First-principles data

With AM05, we obtain for the neutral point defect N_i in Ba2Ge4Rh5 (Fmmm) (pure-element reservoirs, 33-atom supercell) (remark: doubtful: it includes the strain energy of another functional's geometry) a formation enthalpy of 0.29 eV.

Calculations on the neutral point defect V_Sc (site 1 of 2) in scandium(III) sulfide (Sc2S3) (C2/c) (Sc-rich limit, 30-atom supercell) with mBEEF (remark: doubtful: it includes the strain energy of another functional's geometry) yield a formation enthalpy of 9.08 eV.

With HSE06, we obtain for the neutral point defect V_Ni (site 1 of 2) in CoNi2W (I-4m2) (pure-element reservoirs, 32-atom supercell) (remark: doubtful: it includes the strain energy of another functional's geometry) a formation enthalpy of 1.65 eV.

With PBEsol, we obtain for the neutral point defect Si_C in C2SiSnZr4 (P-6m2) (pure-element reservoirs, 32-atom supercell) a formation enthalpy of 2.55 eV.

Calculations on the neutral point defect V_Pd in AuPd (C2/m) (Pd-rich limit, 36-atom supercell) with MACE-MPA-0 (machine-learned potential) yield a formation enthalpy of 0.96 eV.

Calculations on a neutral Li vacancy in LiGaO2 (I-42d) (32-atom cell, from the pure elements) with PBEsol yield a formation enthalpy of 5.29 eV.

Calculations on the neutral point defect H_i in BaCaFeO6Sr (F-43m) (pure-element reservoirs, 30-atom supercell) with r2SCAN yield a formation enthalpy of -1.84 eV.

With MACE-MPA-0 (machine-learned potential), we obtain for a neutral Ni vacancy in NiAsS (P213) (24-atom cell, from the pure elements) a formation enthalpy of 1.71 eV.

Calculations on a neutral Ga-on-Ni antisite (site 2 of 5) in CrNi14Ga (P4/mmm) (32-atom cell, from the pure elements) with r2SCAN yield a formation enthalpy of -1.19 eV.

With r²SCAN+rVV10, we obtain for the neutral point defect Co_Hf (next to 4 Co and 4 Fe) in Co2FeHf3 (P-3m1) (pure-element reservoirs, 36-atom supercell) (remark: doubtful: it includes the strain energy of another functional's geometry) a formation enthalpy of 1.72 eV.

Calculations on a neutral S vacancy (site 1 of 3) in Mo2S3Te (P2/m) (24-atom cell, from the pure elements) with r²SCAN+D3(BJ)+SOC yield a formation enthalpy of 3.71 eV.

With r²SCAN+rVV10, we obtain for a neutral Co vacancy (site 2 of 3) in Ru2RhCo3Al6 (Pm) (36-atom cell, from the pure elements) (remark: doubtful: it includes the strain energy of another functional's geometry) a formation enthalpy of 1.48 eV.

With HSE06, we obtain for the neutral point defect V_Rh (next to 6 Rh and 6 Ru) in Rh5Ru4 (I4/mmm) (Rh-rich limit, 27-atom supercell) (remark: doubtful: it includes the strain energy of another functional's geometry) a formation enthalpy of 2.90 eV.

Calculations on the neutral point defect V_Zn (site 3 of 4) in Mg3S2Se5Zn4 (R3m) (pure-element reservoirs, 42-atom supercell) with PET-OMat-S (machine-learned potential) yield a formation enthalpy of 3.22 eV.

With LDA, we obtain for the neutral point defect Ni_Fe in AlCoFeNi (F-43m) (pure-element reservoirs, 32-atom supercell) (remark: doubtful: it includes the strain energy of another functional's geometry) a formation enthalpy of -0.12 eV.

Calculations on the neutral point defect Si_Mo (6-fold site) in Mo10PSi5 (C2) (pure-element reservoirs, 32-atom supercell) with WC (remark: doubtful: it includes the strain energy of another functional's geometry) yield a formation enthalpy of 0.54 eV.

Calculations on the neutral point defect V_In in CaCu2In (Pmma) (pure-element reservoirs, 32-atom supercell) with MACE-MPA-0 (machine-learned potential) yield a formation enthalpy of 1.20 eV.

With r²SCAN+D3(BJ)-ATM, we obtain for the neutral point defect H_i in SeTe7Zn8 (P3m1) (pure-element reservoirs, 48-atom supercell) (remark: doubtful: it includes the strain energy of another functional's geometry) a formation enthalpy of 2.04 eV.

With HSE06, we obtain for the neutral point defect Al_Rh in AlLa2Rh3 (R-3m) (pure-element reservoirs, 24-atom supercell) (remark: doubtful: it includes the strain energy of another functional's geometry) a formation enthalpy of 1.56 eV.

With MACE-MPA-0 (machine-learned potential), we obtain for the neutral point defect Ir_i in GeIr4La2Sn3 (P-4m2) (pure-element reservoirs, 30-atom supercell) a formation enthalpy of 0.90 eV.

Calculations on the neutral point defect V_Pb (site 3 of 4) in Pb7Se6Te (R-3m) (pure-element reservoirs, 42-atom supercell) with optB88-vdW (remark: doubtful: it includes the strain energy of another functional's geometry) yield a formation enthalpy of 2.42 eV.

With SevenNet-l3i5+D3(BJ) (machine-learned potential), we obtain for the neutral point defect V_O (site 1 of 8) in CdGeO4Zn (Cm) (pure-element reservoirs, 28-atom supercell) a formation enthalpy of 3.74 eV.

Calculations on the neutral point defect V_Na in anti-ReO3-type sodium nitride (N-rich limit, 32-atom supercell) with optB88-vdW (remark: doubtful: it includes the strain energy of another functional's geometry) yield a formation enthalpy of 1.95 eV.

Calculations on the neutral point defect V_Zn (6-fold site) in MgO6WZn2 (R3) (pure-element reservoirs, 40-atom supercell) with PBEsol yield a formation enthalpy of 4.82 eV.

With PBEsol, we obtain for the neutral point defect Sb_Nb (site 2 of 5) in Nb12Sb3Ta (Pmmm) (pure-element reservoirs, 32-atom supercell) a formation enthalpy of 1.81 eV.

With r²SCAN+D4, we obtain for the neutral point defect V_P (site 4 of 6) in Al4GaInP6 (P3m1) (pure-element reservoirs, 48-atom supercell) a formation enthalpy of 4.57 eV.

Calculations on a neutral Al vacancy in LaAlTa2O8 (Cm) (48-atom cell, from the pure elements) with PBEsol yield a formation enthalpy of 9.21 eV.

With HSE06, we obtain for a neutral Al vacancy (next to 10 Al and 1 Ru) in RuNiAl12 (Amm2) (42-atom cell, from the pure elements) (remark: doubtful: it includes the strain energy of another functional's geometry) a formation enthalpy of -0.22 eV.

With r2SCAN, we obtain for a neutral Cs vacancy (8-fold site) in Cs4SrSn3Se9 (R3) (34-atom cell, from the pure elements) a formation enthalpy of 3.85 eV.

With PBEsol, we obtain for a neutral O vacancy (site 3 of 4) in ZnTiNb2O8 (P2) (24-atom cell, from the pure elements) a formation enthalpy of 5.54 eV.

With PET-OMat-S (machine-learned potential), we obtain for the neutral point defect V_Ge in GaGe2MgSr (I-4m2) (pure-element reservoirs, 25-atom supercell) a formation enthalpy of 0.53 eV.

Calculations on the neutral point defect Al_Nb in AlCMoNb (P6_3mc) (pure-element reservoirs, 32-atom supercell) with PET-MAD-S 1.6 (machine-learned potential) yield a formation enthalpy of 1.25 eV.